Calculated properties

Ti2UTeO10 (space group C2/c); r2SCAN, of the electrons alone, at long wavelengths; n 2.196; refractive index anisotropy (Δn) 0.179
lithium lanthanum telluride Li2LaTe2 (space group P-3m1); DFT-r2SCAN; heat of formation -1.39 eV/atom